{"formula": "orthorhombic CrC2O4·2H2O", "sg": "No. 23", "xc": "r²SCAN+U+rVV10", "formation energy [eV per atom]": -1.21}
{"formula": "tetragonal Eu1 H1 O2 V1", "sg": "No. 123", "xc": "r2SCAN", "shear modulus [GPa]": 95, "Young's modulus [GPa]": 235}
{"formula": "rhombohedral Ba1 Fe7 La1", "sg": "No. 166", "xc": "r2SCAN", "formation energy [eV per atom]": 0.32}
{"formula": "Mg2HgZnPo4", "sg": "I-42m", "xc": "r²SCAN+rVV10", "formation energy [eV per atom]": -0.42}
{"formula": "trigonal I6 Ti1 V1", "sg": "No. 162", "xc": "r²SCAN+rVV10", "formation energy [eV per atom]": -0.86}
{"formula": "orthorhombic Be1 Br1 F1", "sg": "No. 62", "xc": "r²SCAN+rVV10", "density [g/cm³]": 3.22, "energy above competing phases [meV/atom]": 8, "cohesive energy [eV/atom]": 4.41}
{"formula": "monoclinic Ag1 F4 K1", "sg": "No. 12", "xc": "AFQMC on cohesion (with the RPA's size correction)", "cohesive energy by AFQMC [eV per atom]": 2.93, "share of the cohesive energy that comes from correlation [%]": 49}
{"formula": "triclinic B1 Ga2 H12 Li3", "sg": "No. 1", "xc": "a learned potential, on a structure that the potential relaxed and DFT didn't", "volume by a learned potential, on a structure that it relaxed and DFT didn't [Å³ per atom]": 10.65, "formation energy by a learned potential, on a structure that it relaxed and DFT didn't [eV per atom]": -0.196, "energy above rivals by a learned potential, on a structure that it relaxed and DFT didn't [meV per atom]": 39}
{"formula": "cubic F6 Ti1 Tl2", "sg": "No. 225", "xc": "r²SCAN+rVV10", "bulk modulus [GPa]": 27}
{"formula": "orthorhombic P2 Th1", "sg": "No. 62", "xc": "PBEsol, quasi-harmonic to first order", "mean linear thermal expansion at 300 K by PBEsol [10⁻⁶/K]": 7.3, "mean linear thermal expansion from 300 to 1000 K by PBEsol [10⁻⁶/K]": 7.8, "mean Grüneisen parameter at 300 K by PBEsol": 1.29}
{"formula": "orthorhombic Cs3 K1 Sn4", "sg": "No. 63", "xc": "r2SCAN", "formation energy [eV per atom]": -0.35}
{"formula": "tetragonal Li1 Ni4 O5", "sg": "No. 87", "xc": "r2SCAN", "formation energy [eV per atom]": -1.30}